PBE+D3(BJ) run on Mn2Sb2Te5 (P-3m1), +1.5% uniaxial strain along [11-20] finished: mean transverse normal strain = -0.445 %
r²SCAN run on rhombohedral S5Se3Sn4 (R3m, rhombohedral), -1.5% uniaxial strain along [1-100] finished: mean transverse normal strain = 0.351 %
GGA-PBE run on trigonal C3HfNbTa (P3m1, trigonal), -2% uniaxial strain along [0001] finished: mean transverse normal strain = 0.512 %
GGA-PBE run on NaMgAs (P4/nmm), +0.75% uniaxial strain along [001] finished: mean transverse normal strain = -0.171 %
r²SCAN run on B6O (R-3m), -1.5% uniaxial strain along [0001] finished: mean transverse normal strain = 0.104 %
DFT-LDA run on trigonal AlHfN3Ti3 (P-3m1, trigonal), +2.4% uniaxial strain along [0001] finished: mean transverse normal strain = -0.533 %
r²SCAN run on tetragonal HfO8Ti2Zr (P422, tetragonal), -3% uniaxial strain along [110] finished: mean transverse normal strain = 1.098 %
GGA-PBEsol run on hexagonal Fe3Te3Tl (P63/m, hexagonal), -1% uniaxial strain along [0001] finished: mean transverse normal strain = 0.317 %
DFT-LDA run on NiAs-type MoN (P63/mmc), +2% uniaxial strain along [1-100] finished: mean transverse normal strain = -0.480 %
r²SCAN run on tetragonal Mn3OPt (P-4m2, tetragonal), -0.8% uniaxial strain along [110] finished: mean transverse normal strain = 0.254 %
GGA-PBEsol run on trigonal CoFeNi (P3m1, trigonal), +1.5% uniaxial strain along [0001] finished: mean transverse normal strain = -0.326 %
r²SCAN run on rhombohedral Cd2S3SeZn2 (R3m, rhombohedral), +1.5% uniaxial strain along [0001] finished: mean transverse normal strain = -0.453 %
GGA-PBEsol run on tetragonal CaO6PbTi2 (P4mm, tetragonal), +2.4% uniaxial strain along [110] finished: mean transverse normal strain = -0.991 %
GGA-PBE run on tetragonal HfO4Zr (P-4m2, tetragonal), +0.8% uniaxial strain along [001] finished: mean transverse normal strain = -0.075 %
rev-vdW-DF2 run on W2S3Te (P3m1), -1% uniaxial strain along [1-100] finished: mean transverse normal strain = 0.185 %
GGA-PBE run on tetragonal B4Co4Gd (P42/nmc, tetragonal), -1.2% uniaxial strain along [110] finished: mean transverse normal strain = 0.297 %